Simulation summary

[DFT (LDA)] WAl12 (#204), point defect Ti(Al), 8.33% Ti: mean density of states in a window of roughly ±0.4 eV centred on EF = 0.502 states/eV per atom
[TM] MgSc2In (#47): mean density of states in a window of roughly ±0.4 eV centred on EF = 0.915 states/eV per atom
[DFT-PBEsol] Sc5Sb4Te (I4/m): mean density of states in a window of roughly ±0.4 eV centred on EF = 0.310 states/eV per atom
[r²SCAN+rVV10] IrRhPd (#164), point defect Ir(Pd)⁰, 54-atom cell: mean density of states in a window of roughly ±0.4 eV centred on EF = 1.184 states/eV per atom
[DFT-PBEsol] La2YGaN (#123), point defect Y(i)⁰, 30-atom cell: mean density of states in a window of roughly ±0.4 eV centred on EF = 0.546 states/eV per atom
[DFT (LDA)] Zr2Ti3NbN6 (#156), point defect Hf(Zr) (site 1 of 2), 1 in 8: mean density of states in a window of roughly ±0.4 eV centred on EF = 0.398 states/eV per atom
[DFT-r2SCAN] CaLa2InO (#123): mean density of states in a window of roughly ±0.4 eV centred on EF = 0.546 states/eV per atom
[DFT-r2SCAN] HfTi2B4 (#71), point defect Nb(Ti), 1 in 10: mean density of states in a window of roughly ±0.4 eV centred on EF = 0.296 states/eV per atom
[LAK] LiPd2 (#227), point defect V(Pd)⁰, 24-atom cell: mean density of states in a window of roughly ±0.4 eV centred on EF = 0.540 states/eV per atom
[r²SCAN+SOC] Hf2Zr2SiC2 (#63): mean density of states in a window of roughly ±0.4 eV centred on EF = 0.421 states/eV per atom
[r²SCAN+D3(BJ)] Sc4SnBiN2 (#187), point defect P(N), 1 in 8: mean density of states in a window of roughly ±0.4 eV centred on EF = 0.424 states/eV per atom
[DFT (LDA)] La7YCo3 (#143), point defect Y(La)⁰ (site 3 of 3), 33-atom cell: mean density of states in a window of roughly ±0.4 eV centred on EF = 1.112 states/eV per atom